First-principles data

- ScBi (scandium monobismuthide) [R-3m], at the lattice parameters of AmBi: GGA-PBEsol mean NN distance 3.187 angstrom, mean bond length between the Sc site and its 6 nearest neighbours 3.187 angstrom